Simulation summary

At the r2SCAN meta-GGA level, a Ga atom (bonded to 4 O; 3.90 Å from the defect) at an O vacancy holding one H (charge -1; as H on metal; the missing O was bonded to 1 In and 2 Ga; nearest metals Ga at 1.6 Å, Ga at 1.8 Å, In at 2.3 Å, Zn at 3.2 Å and Zn at 3.2 Å) in amorphous InGaZnO4 of low density (4.75 g/cm³) (remark: such values missed their lab check; a learned potential made the glass; metals trap two of the electrons, and in HSE06 such forms are almost never as stable as charge +1; the sign means little, as η is near 1) shows a nuclear quadrupole coupling constant C_Q of ⁷¹Ga of 12.7 MHz and a quadrupolar asymmetry of 0.95.